[RPBE] Mo(Nb) Σ3 (112)/[1-10] symmetric tilt grain boundary, bcc Mo host with Nb at the boundary, one solute atom per 0.73 nm² (remark: the same calculation in r2SCAN missed its lab check): solute binding energy at the most stable site relative to a substitutional site in bulk Mo, negative if bound = 0.04 eV